Computed values

crystal	system	theory	remark	log10(k/s⁻¹) from the adsorbed state at 250 °C
amorphous SiO₂ surface bearing 4.1 OH groups per nm²	reaction [C2H3O2]* + Ta(NMe2)5 → NMe2* + [C2H3O2]Ta(NMe2)4 (Ta(NMe2)5 = pentakis(dimethylamido)tantalum) at a full inhibitor layer of acetic acid (bound by AcOH + OH* → C2H3O2* + H2O; 3.4 per nm²), 1.45 nm² surface unit cell, gas-phase pressure of 10 Pa	transition-state theory on HSE06-D3(BJ)//r²SCAN+rVV10	not checked against measurements; from a constrained structure, not a true saddle; one patch of a glass that a learned potential made; the slab has a lower form; with estimated vibrations	-9.4